Computed values

When HfSnO4 (space group Cmmm) (-1% uniaxial strain along [010]) is calculated with PET-MAD-S 1.6 (machine-learned potential), the energy relative to the unstrained cell is 1.612 meV/atom and the uniaxial stress, positive in tension is -4.220 GPa.
We ran PET-OMAD-S (machine-learned potential) on AgCu2Al3O6 (space group C2/m) (-0.5% biaxial strain in the (001) plane) and found that its energy relative to the unstrained cell is 0.310 meV/atom and its mean in-plane stress, positive in tension is -0.974 GPa.
We ran optB88-vdW on Ge3SnZr2O9 (space group Cmmm) (at 12 GPa) and found that its calculated smallest direct gap is 1.905 eV.
We ran rev-vdW-DF2 on NiPO3 (space group C2/m) (remark: doubtful) and found that its hole mass (harmonic mean over directions) is 3.734 m_e.
We ran DFT (PBEsol) on Sc2Ge3Se6 (space group R3m) (remark: doubtful: it includes the strain energy of another functional's geometry) and found that its energy of formation is -0.86 eV per atom.
We ran DFT (PBEsol) on a sheet of WSe2 (on the lattice of TiSe2) and found that its work function is 4.48 eV.
When GaAl2BN4 (space group Pmm2) is calculated with PET-MAD-S 1.6 (machine-learned potential), the energy relative to the Pm order is 3.208 meV/atom.
We ran DFT (PBE) on MgCu2Zn3O6 (space group R3) (on the lattice of MgCd2Zn3O6) and found that its mean distance to the nearest neighbour is 2.056 Å and its mean distance from the Cu site to its 4 nearest neighbours is 2.080 Å.